Computed values

| crystal | space group | system | functional | remark | result |
|---|---|---|---|---|---|
| gas-phase reaction WH3(O)Cl + H2 → WH4(O) + HCl | - | - | collision-limit rate theory on PBE0-D3(BJ)//ωB97X-D3(BJ) | the same calculation in ωB97M-V missed its lab check on rates; no saddle was found, and the real rate may be far lower | log10 of an upper bound on the high-pressure-limit rate coefficient in cm³ molecule⁻¹ s⁻¹ at 100 °C -33.6; log10 of an upper bound on the high-pressure-limit rate coefficient in cm³ molecule⁻¹ s⁻¹ at 200 °C -28.1; log10 of an upper bound on the high-pressure-limit rate coefficient in cm³ molecule⁻¹ s⁻¹ at 300 °C -24.6; log10 of an upper bound on the high-pressure-limit rate coefficient in cm³ molecule⁻¹ s⁻¹ at 400 °C -22.1 |
| an N dangling bond (backed by three Ga) with O in place of the N near the interface of Al2SiO5 on GaN(0001) | - | 1.3 Å into the GaN from interface 2, the N face, (000-1), of GaN against Al2SiO5 | HSE06 | one site in one model | net spin magnetic moment in charge state 0 0.00 μ_B; minimum bond length at the O atom (O–Ga bond), charge state 0 1.902 angstrom; intrinsic atomic orbital charge, O atom, q = 0 -0.74 e |
| amorphous InGaZnO4 with 6.9 OH per nm² | - | O atom (in F4HMoO; bonded to H and Mo, and to Ga of the surface) of the adsorbed product of the step O-MoF5* + H2O → O-MoF4(OH)* + HF (earlier: MoF6 binds at O-H and loses F as HF), coverage 0.86 per nm² | r2SCAN ΔSCF on r2SCAN+rVV10 geometries | not checked against measurements; one small patch, and a learned potential made the glass; the surface is metastable, as it has a lower form; the product may have lower forms | O 1s chemical shift referenced to the oxygen atom bonded to 2 H in the free H2O molecule -2.50 eV; initial-state contribution to the oxygen 1s chemical shift from oxygen with 2 bonded hydrogen neighbours in H2O vapour 0.81 eV; O 1s final-state shift (screening part only) vs. O bonded to 2 H in H2O(g) -3.31 eV |
| cyclo[CH2CH2CH2CH2CH2CH2CHCH]/θ-CuAl2(101), Al/Cu termination | - | - | rev-vdW-DF2 | - | maximum C-C bond length within the adsorbate 1.55 angstrom |
| oxygen interstitial close to the amorphous Al2O3/amorphous SiO2 interface | - | on the a-Al2O3 side, 0.9 Å from interface 2, bonds to Al: 4 at charge +2, 4 at charge -2 | HSE06 | one site in one model; a metastable level; the defect moves or rebonds away from this site; a charge may be bound only by the small cell; this method missed its lab check; includes rebonding | mass-weighted structural difference between the equilibrium geometries in charge states 0 and -1 7.7 amu^½ Å |
| hexagonal La2O3 | P-3m1 | chromium replacing lanthanum, total spin moment of 3 μB in the 0 charge state and 4 μB in the -1 charge state | r2SCAN | one vibration describes it poorly; the host also self-traps holes; such values missed their lab check | full width at half maximum of the emission band at 0 K for hole capture at charge -1 0.35 eV |
| zinc-blende GaAs | F-43m | Cd on Ga's site, charge -1 | r2SCAN | - | mean Bader charge on 4 As atoms at 2.6 Å from the defect centre -0.68 e; mean Bader charge on 11 Ga atoms at 4.0 Å from the defect centre 0.67 e |
| vapor-phase conversion of HfI4 and SiCl4 into HfClI3 and SiCl3I by exchange of ligands | - | - | ωB97M-V//ωB97X-D3(BJ) | not checked against measurements | activation enthalpy ΔH‡ at 298 K for the singlet pathway from isolated reactants 104.6 kJ mol⁻¹ |
| a-InGaZnO (In:Ga:Zn = 3:1:2) | - | O atom (bonded to 2 In and 2 Zn; 3.45 Å from the defect) at interstitial H (charge -1; as a hydroxyl; nearest metals Ga at 2.6 Å, In at 2.7 Å, In at 2.7 Å, Zn at 2.8 Å and Zn at 2.8 Å) | r2SCAN | not checked against measurements; a learned potential made the glass; metals trap two of the electrons, and in HSE06 such forms are almost never as stable as charge +1; includes a lasting rearrangement of the glass; without the cell's charged background, about 0.2 eV higher per unit of positive charge; with the core hole its sign may differ | O 1s BE shift (initial state only) vs. mean O BE of the defect-free film -0.47 eV; initial-state O 1s core-level binding energy shift relative to the same atom in the defect-free structure -0.37 eV |
| Si3H8* → SiH3SiH2SiH2* + H* on Cl-precovered, Si-terminated tetragonal MoSi2(112) (8.1 Cl/nm²) | - | slab area 1.24 × 10⁻¹⁴ cm² per cell | RPBE//rev-vdW-DF2 | the surface itself rearranges; the layer has a lower arrangement that the search missed; the layer rearranges into a higher form than its reference, and a lower one may exist; may include a further rebuilding of the surface; the reactant is unbound in this method, so this means little | transition-state energy relative to the adsorbed reactant 2.07 eV |
| bare, unpassivated (001) surface of the monoclinic polymorph of HfO2 | - | surface O atom (bonded to 2 Hf, and to B of the adsorbate; 0.1 Å above the adsorbate-free surface's top heavy atom; one of 2 alike) beside reacted BF3 (split into BF2 (on Hf and O) and F (on Hf)), adsorbed at a surface density of 0.95 × 10¹⁴ per cm² | HSE06 ΔSCF on r2SCAN+rVV10 geometries | its lab check passed, but had no case like this; the surface is metastable, as it has a lower form; other products may be lower | EB(O 1s) (adsorbate-free surface E_vac = 0, calibrated to one experimental line) 536.74 eV; EB(O 1s) − EB(substrate O 1s) 0.70 eV |
| a-InGaZnO (In:Ga:Zn = 5:1:3) | - | In atom (neighbours O at 2.07, 2.10, 2.12, 2.15 and 2.29 Å; nearest metal In at 3.21 Å; 3.31 Å from the defect) at an O vacancy with one H 2.4 Å away (charge 0; as H on metal; the missing O was bonded to 2 In, 1 Ga and 1 Zn; the metals nearest to the vacant site are In at 2.0 Å, In at 2.0 Å, In at 2.6 Å, In at 3.3 Å and Ga at 3.5 Å) | r2SCAN | a learned potential made the glass; the structure isn't a minimum in HSE06; it may ionize in a larger cell; this form is never the stable one in HSE06 | s-projected atomic spin population (PAW sphere) 0.006 electrons; p-orbital spin population in the atom's PAW sphere 0.001 electrons; local d spin magnetization in the PAW sphere 0.000 electrons |
| the aqueous cleavage of the W-O bond of WO2(OH)-OWO2OH (a cluster model of WO3) by HF | - | no further explicit waters, etchant at 1 mol/L, a path on which the metal first binds the new group | PBE0-D3(BJ)/SMD//B3LYP-D4 | this method missed its lab check; includes the metal's uptake of water; the metal may hold too few waters; forms with a further bridge, which can be much lower, were left out | Gibbs energy change ΔG for forming the prereaction complex from the separated reactants at 25 °C 4.3 kJ mol⁻¹; G(TS1) − G(separated reactants) for W–F bond formation with H transfer at 25 °C 21.3 kJ mol⁻¹; ΔG of the intermediate vs. separated reactants (bond intact, new ligand other than H2O on the metal, 25 °C) -29.8 kJ mol⁻¹; Gibbs free energy of TS2 (W–O bond cleavage) relative to the separated reactants at 25 °C 13.7 kJ mol⁻¹; relative free energy of the product complex (PC) at 25 °C, with the sum of the isolated reactants set to zero 1.4 kJ mol⁻¹ |
| a-InGaZnO (In:Ga:Zn = 1:3:6) | - | O atom (bonded to 2 In and 2 Zn; 2.47 Å from the defect) at an O vacancy holding two H (charge 0; as two H on metals; the missing O was bonded to 3 In and 1 Zn; nearest metals Zn at 2.3 Å, In at 2.3 Å, In at 2.4 Å, In at 2.5 Å and In at 3.0 Å) | r2SCAN | such values missed their lab check; a learned potential made the glass | ¹⁷O QCC (C_Q) -2.76 MHz; EFG asymmetry parameter η 0.72 |
| diamond cubic Si | - | substitutional tellurium next to substitutional bismuth, charge 0, spin 1/2, about C3v symmetry, nucleus: Si with 4 Si at 2.34 to 2.36 Å, 5.74 Å from the atom with the most spin, mean of 3 alike | r2SCAN on HSE06 geometries | probably depends on the cell's size; the isotropic part lacks core polarization | ²⁹Si Fermi contact term -20.8 MHz; axial spin-dipolar term b of the ²⁹Si A-tensor (A∥ = a_iso + 2b) -0.38 MHz |
| loss of one H atom from adsorbed CH2CHCCH to the surface, forming CHCHCCH* and H*, on Al-terminated NiAl(100) | - | - | harmonic transition-state theory on RPBE//rev-vdW-DF2 | - | decadic logarithm of the forward rate coefficient in s⁻¹ at 200 °C 1.9; decadic logarithm of the forward rate coefficient in s⁻¹ at 300 °C 3.9; decadic logarithm of the forward rate coefficient in s⁻¹ at 400 °C 5.4; log10 of the reverse rate coefficient in s⁻¹ per surface site at 300 °C, for unit coverages of the reacting species 3.3; reactive sticking coefficient at 300 °C (log10) 0.0 |
| cubic CuPd | Pm-3m | brittle cleavage parallel to the (111) crystallographic plane, complementary Cu- and Pd-terminated surfaces, initial interplanar distance 0.86 Å at the cleavage plane | r2SCAN | - | traction at a rigid opening displacement of 0.15 Å 12.7 GPa; traction at a rigid opening displacement of 0.3 Å 19.2 GPa; traction at a rigid opening displacement of 0.45 Å 22.1 GPa; traction at a rigid opening displacement of 0.6 Å 22.8 GPa; traction at a rigid opening displacement of 0.8 Å 21.9 GPa; traction at a rigid opening displacement of 1.05 Å 19.4 GPa |
| HfZrO4 | Pc | scandium replacing hafnium, polar orthorhombic phase, Hf and Zr in alternate (001) planes, charge 0, spin 1/2, about C1 symmetry, nucleus: Hf with 7 O at 2.03 to 2.25 Å, 2.25 Å from the atom with the most spin | DD-PBE0 on HSE06 geometries | a lower, rearranged state exists | atomic spin population (Voronoi partitioning) -0.012 electrons |
| hexagonal Hf | P63/mmc | solute Os atoms | optB86b-vdW on r2SCAN geometries | the same calculation in r2SCAN missed its lab check on differences between solutes | equilibrium vacancy-mechanism diffusion activation energy Q, measured from its lowest-energy site 3.12 eV |
| TaF* dissociation to Ta* + F* on Si-terminated TaSi2(10-12) at a preadsorbed Cl density of 3.9 nm⁻² | - | slab area 1.53 × 10⁻¹⁴ cm² per cell | r2SCAN+rVV10//rev-vdW-DF2 | the same calculation in rev-vdW-DF2 missed its lab check on clean surfaces' barriers; an adsorbed state may be short-lived | reverse reaction barrier with respect to separately adsorbed products 0.05 eV |
| reaction Co(acac)3* + H* → Co(acac)2* + Hacac* on Co/Si-terminated CoSi2(110) | - | Hacac: acetylacetone (enol), acac: acetylacetonate | rev-vdW-DF2 | this method puts whole depositions too far uphill | reaction energy with each species adsorbed separately -1.74 eV |
| wurtzite AlN | - | titanium replacing aluminum next to oxygen replacing nitrogen, charge +1, spin 1/2, about Cs symmetry, nucleus: Ti with 3 N at 1.94 to 2.07 Å and 1 O at 2.10 Å, part of the defect and with the most spin | PBEsol on HSE06 geometries | - | atomic spin population (Voronoi partitioning) 0.820 electrons |
| β-phase ZrF4(100) with a single added ZrF4 unit | - | reaction Zr(HCOO)* + 3 F* → ZrF3(HCOO)(g) at the added Zr atom (originally bonded to 6 F), periodic surface cell, 1.54 nm² in area | RPBE//r2SCAN+rVV10 | not checked against measurements | E_des of the etch product -0.17 eV |
| the aqueous equilibrium [Ca(C2O4)(H2O)6] ⇌ [Ca(C2O4)(OH)(H2O)5]⁻ + H⁺ | - | ligand, in any protonation state: oxalate | r2SCAN-D4/SMD//B3LYP-D4 with 12 explicit outer waters | the same calculation in ωB97M-V/SMD missed its lab check; the method's mean absolute error on like measurements is 2.6 log units | dissociation constant (pKa, 25 °C) 12.2 |
| NbN | Fm-3m | under a constant hydrostatic pressure of 8 GPa, in tension along [100], other stresses relaxed, stress and strain counted from the hydrostatic state | PBEsol | in r2SCAN the structure is unstable, or nearly so, even before it's strained | tensile stress (true) at 15% extension 37.5 GPa; tensile stress (true) at 17.5% extension 36.9 GPa |
| cluster of 4 Zn atoms on α-cristobalite SiO2(101) with 4.9 surface F per nm² | - | energetically best mounded or standing shape | r2SCAN+rVV10 | - | closest Zn···Zn contact within the cluster 2.59 angstrom; nearest-neighbour distance to surface F 3.38 angstrom; total Bader charge of the cluster 0.09 e; μ_spin(cluster), Hirshfeld 0.0 μ_B; E_adh, frozen free-cluster reference (positive = bound) 0.30 eV |
| reaction CoCp2(g) + CH3OH(g) → Co(s) + 2 CpH(g) + HCHO(g) | - | - | RPBE//rev-vdW-DF2 | this method missed its lab check, putting depositions too far uphill | ZPE-uncorrected reaction energy (electronic energies only) 0.52 eV; ΔrG at 200 °C, pi = 1 bar for every gas -0.32 eV; ΔrG at 300 °C, pi = 1 bar for every gas -0.47 eV; ΔrG at 400 °C, pi = 1 bar for every gas -0.61 eV |
| PH3 adsorbed on the bare a-Al2O3 surface (a = amorphous) | - | coverage 0.90 × 10¹⁴ cm⁻², molecular state | rev-vdW-DF2//r2SCAN+rVV10 | not checked against measurements; one small patch, and a learned potential made the glass | Ead (negative values indicate attraction to the surface) -0.77 eV |
| gas-phase reaction Sn(CH3)4 + CH3OH → Sn(CH3O)(CH3)3 + CH4 | - | - | r2SCAN-D4//ωB97X-D3(BJ) | - | enthalpy change from reactants to products at 298 K -60.8 kJ mol⁻¹ |
| Cp2MoH2(ads) → CpMoH2(ads) + Cp(ads) on Mo(321) with 10.8 H/nm² preadsorbed | - | slab area 1.67 × 10⁻¹⁴ cm² per cell | rev-vdW-DF2 | this method missed its lab check on clean surfaces' barriers; an adsorbate's ring lies on the surface, and has nearly left its metal | transition-state energy relative to the adsorbed reactant 0.02 eV |
| Si(001)–HfO2 interface | - | Si dangling bond (backed by two Si and one O) with Sb in place of the Si (charge 0; 0.1 Å into the Si from the interface; nearest its centre are Sb at 0.0 Å, O at 2.0 Å and Si at 2.6 Å) in a stack | PBEsol on HSE06 geometries | atoms' shifts narrowly missed their lab check; one small model of the interface | initial-state O 1s XPS shift produced by the defect at a single atomic site 2.0 Å from its center -0.32 eV; defect-induced initial-state Si 2p binding-energy shift for one atom 2.6 Å from the defect center (lower-valued of 2 site types at that distance) 0.14 eV; initial-state Si 2p core-electron binding energy shift (ΔCEBE) induced by the defect on one atom lying 2.6 Å from its centre, the higher in value of 2 classes at that radius 0.21 eV; initial-state O 1s XPS shift produced by the defect at a single atomic site 3.2 Å from its center 0.03 eV; initial-state Si 2p XPS shift produced by the defect at a single atomic site 3.5 Å from its center -0.18 eV; defect-induced O 1s core-level binding energy shift (initial-state approximation, mean of 2 atoms at 3.5 Å from the defect centre) 0.03 eV |
| the gas-phase ligand exchange SnCl2 + Ga(CH3)3 → Sn(CH3)Cl + Ga(CH3)2Cl | - | - | ωB97X-D3(BJ) | - | entropy of reaction at 298 K and 1 bar 7.6 J/(mol K); zero-point energy difference (products minus reactants) 1.1 kJ mol⁻¹ |